- CoSnWO6 (Pbcn): r²SCAN+U+rVV10 volume per atom 11 Å^3/atom
- Zr$_{4}$BaSi$_{2}$ (P4$_{2}$/mnm, #136): r²SCAN volume per atom 24 Å^3/atom